{"compound": "LiAlSi2N4", "space_group": "No. 7", "system": "wavelength: 193, thickness: 2000, diameter: 80, bias: 5, gap: HSE06, bands: semilocal", "method": "a photodiode's simulation (drift-diffusion, with HSE06's gap and AMSET on r2SCAN's bands)", "photodiode 3 dB bandwidth [GHz]": 6.23, "QE at 193 nm [%]": 1, "product of 3 dB bandwidth and QE [GHz]": 0.07, "saturation photocurrent density [A/cm²]": 906.8}
{"compound": "KYMg2S4", "space_group": "P-3m1", "method": "hybrid DFT (HSE06)", "computed minimum vertical gap between the valence and conduction bands [eV]": 4.19}
{"compound": "ZrSi2-type titanium digermanide", "system": "spin-orbit: if heavy", "method": "anisotropic Eliashberg theory in r2SCAN", "r2SCAN superconducting critical temperature from the anisotropic Eliashberg equations with any spin–orbit coupling (SOC) correction applied [K]": 0.0}
{"compound": "CaZnF4", "space_group": "No. 88", "system": "temperature: 300", "method": "hybrid DFT (HSE06)", "phonon thermal conductivity along c at 300 K from Boltzmann transport calculations with the HSE06 hybrid functional [W/(m·K)]": 2.08}
{"compound": "Cu4Co3GaO8", "space_group": "No. 166", "method": "r2SCAN+U with the gap of HSE06, with independent particles", "film k at 248 nm": 1.66, "film refractive index at 248 nm": 2.72}
{"compound": "YInTe4", "space_group": "No. 140", "method": "hybrid DFT (HSE06)", "computed band gap [eV]": 0.5}
{"compound": "CsW2(NO2)F14", "space_group": "No. 2", "method": "hybrid DFT (HSE06)", "computed minimum vertical gap between the valence and conduction bands [eV]": 6.00}
{"compound": "Mg4SnAs2Se3", "space_group": "No. 119", "system": "temperature: 300", "method": "DFT (r2SCAN)", "r2SCAN BTE lattice thermal conductivity along c at 300 K [W/(m·K)]": 8.67}
{"compound": "rubidium tantalate", "space_group": "No. 148", "system": "temperature: 300", "method": "hybrid DFT (HSE06)", "maximum directional lattice thermal conductivity κ_lat at T = 300 K (BTE with HSE06 force constants) [W/(m·K)]": 3.84, "Tr(κ_L)/3 of the isotope-pure crystal at 300 K from the phonon Boltzmann equation with HSE06 [W/(m·K)]": 2.99, "four-phonon scattering rate normalized to the total rate for heat-carrying phonons at 300 K (BTE at the HSE06 level) [%]": 9.0, "phonon mean-free-path at a normalised accumulated thermal conductivity of 0.5 at 300 K (Peierls–Boltzmann equation, HSE06) [nm]": 19.0, "aa component of the lattice thermal conductivity tensor at 300 K (phonon Boltzmann equation, DFT-HSE06) [W/(m·K)]": 3.84, "lattice contribution to the thermal conductivity along b at 300 K (Boltzmann transport, HSE06 hybrid functional) [W/(m·K)]": 3.84}
{"compound": "Na6LiSc14As7S14", "space_group": "No. 147", "method": "r2SCAN+rVV10", "shear modulus of elasticity [GPa]": 45, "E-modulus [GPa]": 111}
{"compound": "MgBeSe2", "space_group": "No. 122", "system": "temperature: 300, grain: 20", "method": "DFT (r2SCAN)", "r2SCAN-BTE phonon thermal conductivity at 300 K, maximised over all directions [W/(m·K)]": 19.81, "direction-averaged phonon thermal conductivity of the isotopically pure crystal at 300 K from the Boltzmann transport equation with r2SCAN [W/(m·K)]": 20.83, "four-phonon contribution to the total scattering rate of heat-carrying phonons at 300 K (BTE, r2SCAN) [%]": 7.2, "Λ_50 at 300 K (phonon BTE, r2SCAN) [nm]": 118.4, "r2SCAN phonon thermal conductivity in the a direction at 300 K from Boltzmann transport theory [W/(m·K)]": 19.81, "b-axis lattice thermal conductivity at 300 K from the Boltzmann transport equation with r2SCAN [W/(m·K)]": 19.81}
{"compound": "Mg3CdSb8", "space_group": "P1", "method": "r2SCAN+rVV10", "r2SCAN-BTE phonon thermal conductivity at 300 K, maximised over all directions [W/(m·K)]": 3.43}
{"compound": "GaSiO3", "space_group": "No. 162", "method": "hybrid DFT (HSE06)", "computed minimum vertical gap between the valence and conduction bands [eV]": 5.44}
{"compound": "ZnGaO(BO3)", "space_group": "No. 62", "system": "carriers: electrons", "method": "hybrid DFT (HSE06)", "m_e* (HSE06, lightest direction) [mₑ]": 0.34, "maximum eigenvalue of the electron effective mass tensor at the HSE06 level [mₑ]": 0.40, "HSE06 electron DOS mass [mₑ]": 0.37, "assured DOS mass m_d* for electrons from HSE06 [mₑ]": 0.37, "electron Fermi-surface complexity factor calculated with the HSE06 hybrid functional": 1, "assured electron complexity factor (HSE06)": 1}
{"compound": "Ba2NbSbO6", "space_group": "No. 146", "method": "DFT (r2SCAN)", "ρ [g/cm^3]": 5.92, "energy relative to competing phases [meV per atom]": 105, "E_coh per atom [eV/atom]": 5.69}
{"compound": "ordered LiIn0.5Al0.5", "space_group": "No. 51", "method": "DFT (r2SCAN)", "bulk modulus B [GPa]": 45}